DFT results

Co2Si (Pnma), randomly placed Co atoms on Si sites, 6.2 per 100 lattice sites, or 19% of the Si sites, begun with parallel moments; LDA on PBEsol geometries (remark: any ferromagnetism of this host is weak, and may not be real); magnetic moment magnitude averaged over atoms 0.47 μ_B; maximum magnitude of the on-site magnetic moment 1.62 μ_B
Ni₃Al (trinickel aluminide) (Pm-3m, no. 221), randomly located aluminum vacancy defects (V_Al), defect site fraction 5.8/100 overall, 23% on Al sites, spin-polarized with FM initial guess; PBEsol (remark: any ferromagnetism of this host is weak, and may not be real); magnetic moment magnitude averaged over atoms 0.28 μ_B; maximum magnitude of the on-site magnetic moment 0.69 μ_B